Simulation summary

When Dy2Ba3O5Cl2 in I4/mmm is calculated with HSE06 (remark: 4f levels left out), the computed band-gap energy is 5.09 eV.